{"formula": "orthorhombic ZnSn3O4", "sg": "Pmm2, orthorhombic", "case": "+2% (001) biaxial strain", "xc": "PBE+D3(BJ)", "volume [Å³/atom]": 18}